First-principles data

Task: estimate the HSE06 ΔSCF on r2SCAN+rVV10 geometries result for a surface O atom (bonded to 2 Hf, and to C of the adsorbate; level with the adsorbate-free surface's top heavy atom) beside intact adsorbed hexafluoroacetylacetone (enol) on bare monoclinic-phase HfO2 (-111) substrate (areal coverage of 0.76 per square nanometer) (remark: its lab check passed, but had no case like this; at best metastable, as a reacted form is lower).
Answer: O 1s XPS binding energy referred to the vacuum level of the surface before adsorption and calibrated to a single measured peak 537.14 eV and oxygen 1s core-electron binding energy shift (ΔCEBE) from the same level in the substrate 1.66 eV